First-principles data

hexafluorobutadiene adsorbed on amorphous InGaZnO4 with 6.9 OH per nm², coverage 0.86 per nm², intact
functional: r2SCAN+rVV10
remark: electrons probably enter the slab's conduction band, so it's sensitive to the cell and method; a lower structure may have been missed; one small patch, and a learned potential made the glass; the surface is metastable, as it has a lower form; a bond of the surface opens
shortest bond from adsorbate C to surface O: 1.32 Å
shortest hydrogen bond (O-H···F, from the surface's H to the acceptor): 2.10 Å
largest change in C-C bond length on adsorption: 0.185 Å
largest change in C-F bond length on adsorption: 0.087 Å